{"compound": "clean (100) surface of TiN", "system": "reaction [C3H4F3S]* + MoCl5 → Cl* + [C3H4F3S]MoCl4 at a full inhibitor layer of CF3C2H4SH (bound by CF3C2H4SH → C3H4SF3* + ½ H2; 5.6 per nm²), less one molecule per cell,, 1.78 nm² cell", "method": "r2SCAN+rVV10", "remark": "not checked against measurements; other bonds change too", "E(separated products) − E(separated reactants) [eV]": -0.06}
{"compound": "amorphous HfO2 with 6.7 OH per nm²", "system": "reaction MoOCl4 → MoOCl3* + Cl*, 1.19 nm² cell", "method": "r2SCAN+rVV10", "remark": "not checked against measurements; one patch of a glass that a learned potential made; other bonds change too", "reaction energy from the separated reactants to the adsorbed products, with the surface annealed [eV]": -2.38}
{"compound": "a-SiO2 with a surface OH coverage of 4.1 per nm²", "system": "reaction C8H11O2Si* + H2O → C8H12O3Si + H* at a full inhibitor layer of trimethoxy(phenyl)silane (bound by SiPh(OMe)3 + H* → SiC8H11O2* + CH4O; 2.1 per nm²), 1.45 nm² cell", "method": "optB88-vdW//r2SCAN+rVV10", "remark": "r2SCAN+rVV10 missed its lab check on layers' densities and losses; one patch of a glass that a learned potential made; the slab has a lower form", "final-state energy with products adsorbed, relative to reactants at infinite separation [eV]": -0.12, "E(separated products) − E(separated reactants) [eV]": 1.12, "energy cost of desorbing the volatile by-product [eV]": 1.24}
{"compound": "clean ruthenium (0001) surface", "system": "reaction RuO4 → RuO3* + O* at a full inhibitor layer of 1-hexyne (bound by BuCCH → C6H9* + ½ H2; 6.3 per nm²), less one molecule per cell,, 1.57 nm² cell", "method": "rev-vdW-DF2//r2SCAN+rVV10", "remark": "not checked against measurements; the inhibitors move aside, over an unknown barrier", "final-state energy with products adsorbed, relative to reactants at infinite separation [eV]": -1.87}